With r2SCAN, we obtain for vanadium incorporated on the tungsten sublattice (site 1 of 3) in monoclinic Mo₅W₃N₈ [No. 8] (1 out of 6) a N(E) within ~0.4 eV of E_F of 0.401 states/eV per atom.
With HSE06@PBE, we obtain for an isolated sheet of monoclinic AlAgCl₄ [No. 12] (2 monolayers) a calculated lowest direct bandgap of 4.791 eV.
With RPBE, we obtain for the (112̄0) surface plane of trigonal Cd₂SeTe [No. 156] (film thickness 4.5 Å) a VBM depth below vacuum of 5.64 eV.
With PBE+D3(BJ), we obtain for WMoO4 [Cm] a formation enthalpy of -1.90 eV per atom.
Calculations on monoclinic ZrGe₂Si₃N₈ [No. 12] with LDA (remark: doubtful: it includes the strain energy of another functional's geometry) yield a ΔE_mix vs. R3̄m Ge₃Si₃N₈ and R3̄m Zr₃Si₃N₈ of 71.17 meV/atom.
Calculations on a neutral H interstitial in Y2TaNbO8 [C2] (24-atom cell) with r2SCAN yield a net magnetic moment of the simulation cell (spin only) of 1 μ_B and a largest local spin magnetic moment μ_spin of 0.726 μ_B.
Calculations on the (010) surface plane of orthorhombic BaCsI₃ [No. 62] (film thickness 5.2 Å) with r2SCAN yield a VBM depth below vacuum of 6.63 eV.
With PBE, we obtain for the (001) surface plane of β-W (film thickness 8.2 Å) (remark: doubtful: it includes the strain energy of another functional's geometry) a surface energy per unit area of 3.52 J/m2. When W (Im-3m) is measured, the mean surface energy is 2.9 J/m² (crystal-vapor).
With RPBE, we obtain for tungsten incorporated on the niobium sublattice (WNb) in hexagonal Mo₃NbN₄ [No. 187] (1 out of 4) a N(E) within ~0.4 eV of E_F of 0.362 states/eV per atom.
Calculations on tetragonal NiCoHfSi₂ [No. 119] with PBE yield a formation enthalpy of -0.73 eV per atom.
With PBE, we obtain for rhombohedral GeBi₂Te₄ [No. 160] a reciprocal of the direction-averaged inverse hole effective mass of 0.238 m0.
With PBE, we obtain for the (101) surface of rutile TiO2 [P42/mnm] (5.0 Å film) an electron affinity of 4.44 eV. As measured, TiO2 (rutile, P42/mnm) has an electron affinity of 4 eV (single crystal, vacuum-reduced n-type, derived using Au work function 4.9 eV, Au Schottky barrier height).
Calculations on the (100) surface plane of orthorhombic AlGa₄As₅ [No. 44] (film thickness 8.1 Å) with HSE06@PBE yield a calculated energy band gap of 1.69 eV. Experimentally, Al0.2Ga0.8As (alloy, F-43m) has a band gap of 1.7 eV (film, host layers of quantum well solar cell).
With r2SCAN, we obtain for trigonal Al₂Nb₃Ti₃C₄ [No. 164] (remark: doubtful: it includes the strain energy of another functional's geometry) a formation enthalpy of -0.83 eV per atom.
Calculations on the (110) surface plane of chalcopyrite GaCuSe₂ (film thickness 5.9 Å) with PBE yield an electron affinity of 4.40 eV. When GaCuSe2 (I-42d) is measured, the electron affinity is 4 eV.
With HSE06@PBE, we obtain for zinc-blende SiGe a calculated lowest direct bandgap of 2.046 eV.
Calculations on the (110) surface plane of monoclinic V₂MgO₆ [No. 12] (film thickness 13.0 Å) with PBEsol yield a VBM depth below vacuum of 7.47 eV.
With PBE+D3(BJ), we obtain for rhombohedral HfSSe [No. 160] a formation enthalpy of -1.33 eV per atom.
Calculations on a sheet of Si3H (with F for the outermost H) with PBE yield a ⟨d_NN⟩ of 2.000 Å, a distance between the outermost atomic planes of 10.31 Å and a separation between a replacement atom and the closest atom in the rest of the thin film of 1.636 Å.
Calculations on an isolated sheet of CdI2-type FeBr₂ (3 monolayers) with PBE yield a N(E) within ~0.2 eV of E_F of 0.875 states/eV per atom, a spin polarization near E_F of -100 % and a largest local spin magnetic moment μ_spin of 3.495 μ_B.
With PBEsol, we obtain for Zn substituting for Ga in Ga2S2Te [I41md] (6.25% Zn) (remark: doubtful: the moment doesn't fit the electron count, so bands are partly filled on this k-mesh) a net magnetic moment of the simulation cell (spin only) of 0.501 μ_B and a largest local spin magnetic moment μ_spin of 0.116 μ_B.
Calculations on the (010) surface plane of orthorhombic NiPtSi₂ [No. 26] (film thickness 11.7 Å) with PBE yield a WF of 4.70 eV.
With optB88-vdW, we obtain for an isolated sheet of 6R-TaS₂ (layer count 1) (remark: doubtful: it includes the strain energy of another functional's geometry) a formation enthalpy of -1.19 eV per atom.
Calculations on cubic Ge₃C₅ [No. 215] with PBE yield a volume per atom of 10.4 Å³/atom.
Calculations on hexagonal Sr₂BaCl₆ [No. 174] with rSCAN yield a reciprocal of the direction-averaged inverse hole effective mass of 1.336 m0.
With rev-vdW-DF2, we obtain for a sheet of BAs [P63/mmc] (2 layers) an energy of cleavage of 0.32 J/m2.
Calculations on an isolated sheet of monoclinic Ge₄SSeTe₂ [No. 6] (2 monolayers) with rev-vdW-DF2 (remark: doubtful) yield an electron affinity of 4.39 eV.
Calculations on a neutral C vacancy in HgSnCO [R3m] (64-atom cell) with r2SCAN yield a mean outward relaxation of the nearest neighbours around the defect of -0.032 Å and a largest displacement of a host atom of 0.195 Å.
Calculations on niobium incorporated on the titanium sublattice (NbTi) in trigonal TiHfS₄ [No. 164] (1 out of 4) with PET-OMat-S+D3(BJ) (machine-learned potential) yield an energy of substitution of 0.96 eV.
With PBE, we obtain for the (001) surface plane of tetragonal LuNaO₂ [No. 141] (film thickness 5.0 Å) a ⟨d_NN⟩ of 2.186 Å, an extent of the slab's atomic coordinates along the surface normal of 3.086 Å and a smallest interatomic separation of 2.103 Å.
With PBE+D3(BJ), we obtain for lithium incorporated on the mercury sublattice (LiHg) in tetragonal HgZn₂SeTe₂ [No. 119] (1 out of 5) an energy of substitution of -1.02 eV.
With PBEsol, we obtain for monoclinic InAl₇Sb₇As [No. 8] an average bond length from In to its 4 closest atoms of 2.765 Å and an average bond length from Al to its 4 closest atoms of 2.650 Å.